Computed values

| formula | case | method | remark | result |
|---|---|---|---|---|
| bare CoSi2(111), ending in a Si-Co-Si trilayer | surface Co atom (bonded to 7 Si, and to Al of the adsorbate; 0.6 Å below the adsorbate-free surface's top heavy atom; one of 3 alike) beside reacted AlMe3 (split into CH3Al (on Co and Si) and 2 × CH3 (on Si)), coverage 0.91 per nm² | r2SCAN on r2SCAN+rVV10 geometries | other products may be lower | ground-state QTAIM charge of Co -1.11 e; q_Bader(Co) with the core hole (hole charge included) -0.80 e; peak-to-peak variation of the initial-state cobalt 2p3/2 shift among like atoms 0.12 eV |
| adsorbate-free Co(0001) | surface Co atom (bonded to 9 Co, and to O of the adsorbate; 0.2 Å above the adsorbate-free surface's top heavy atom) beside intact adsorbed EtOH, adsorbate coverage of 1.19 per nm² | r2SCAN on r2SCAN+rVV10 geometries | - | ground-state QTAIM charge of Co 0.17 e; q_Bader(Co) with the core hole (hole charge included) 0.05 e; Co atomic spin moment (ground state) 1.88 μ_B; Co local magnetic moment (spin part, with core hole) 0.58 μ_B |